Simulation summary

Calculations on the (100) surface of Li3Pd (Fm-3m) with r²SCAN yield a surface energy per unit area of 0.71 J m⁻².
With r²SCAN, we obtain for the (011) surface of KBa3O2 (Pmmn) a surface energy per unit area of 0.22 J m⁻².
With r²SCAN, we obtain for a Ni$_{2}$Be$_{6}$Si(105) slab (No. 141) (nonmagnetic calculation) a surface energy per unit area of 2.08 J m⁻².
Calculations on an Ag$_{2}$BiZn$_{2}$GaTe$_{2}$O$_{12}$(101) slab (No. 142) with r²SCAN (remark: may be polar) yield a surface energy per unit area of 1.10 J m⁻².
With r²SCAN, we obtain for the (110) surface of ScHfN2 (P4/nmm) a surface energy per unit area of 1.59 J m⁻².
With r²SCAN+rVV10, we obtain for a gamma-germanium monoselenide(10$\bar{1}$1) slab a surface energy per unit area of 0.42 J m⁻².
With r²SCAN, we obtain for a Co$_{3}$Ga$_{3}$O$_{8}$(02$\bar{2}$1) slab (No. 166) a surface energy per unit area of 1.52 J m⁻².
Calculations on a MgAuZn$_{2}$(210) slab (No. 216) with r²SCAN (remark: perhaps lowered by a distortion) yield a surface energy per unit area of 0.79 J m⁻².